DFT results

ZrVMo14 (space group Cmmm) / r²SCAN / volume 15.8 Å³/atom
Fe2PSe3 (space group Pm) / r²SCAN / volume 15.8 Å³/atom
Gd6Al2SiS14 (space group P3) / r²SCAN / volume 21.4 Å³/atom
Zn7Al2 (space group P-31m) / r²SCAN / volume 14.8 Å³/atom
Ti4In2BN (space group P-3m1) / r²SCAN / volume 15.2 Å³/atom
Mn2CoSi (space group Pmmm) / r²SCAN / volume 11.8 Å³/atom
Na3Ca2UO6 (space group C2/m) / r²SCAN+U / volume 13.8 Å³/atom
NiZr2Se4 (space group C2/m) / r²SCAN / volume 20.9 Å³/atom
ZrFeCoP2 (space group I-4m2) / r²SCAN / volume 12.8 Å³/atom
Sc2Cu (space group Cmcm) / r²SCAN / volume 19.4 Å³/atom
K5Pb2F13 (space group C2/m) / r²SCAN / volume 17.5 Å³/atom
ZnVP2O7 (space group P-1) / r²SCAN+U / volume 11.1 Å³/atom
SrNi2In (space group R-3m) / r²SCAN / volume 21.7 Å³/atom
Rh4PdPt2 (space group R-3m) / r²SCAN / volume 14.4 Å³/atom
RaEuZr2O6 (space group P4/mmm) / r²SCAN / volume 14.7 Å³/atom
Hf3Pd2Al7 (space group R-3m) / r²SCAN / volume 16.6 Å³/atom